Computed values

Task: estimate the DD-r²SCAN result for a Pb atom occupying a Zn lattice site in zincite (ZnO) (M_tot = 0 μ_B at q = +2, M_tot = 1 μ_B at q = +1) (remark: such values missed their lab check).
Answer: spectral width of the emission at T = 0 K (e⁻ capture, initial q = +2) 0.48 eV

Q: What does r²SCAN+rVV10 give for the band of the antisymmetric N-H stretch of NH2 bonded to two Ru (one mode per cell) at the reacting site before the step NH2* → NH* + H* (earlier: NH2 is adsorbed alone) on adsorbate-free Ru(0001) (in-plane cell area of 1.0 nm²) (remark: such values missed their lab check in r2SCAN+rVV10)?
A: The harmonic vibrational wavenumber ν̃ is 3492 cm-1, the anharmonic frequency (Morse estimate) is 3324 cm-1 and the harmonic wavenumber with deuterium substituted for hydrogen is 2574 cm-1.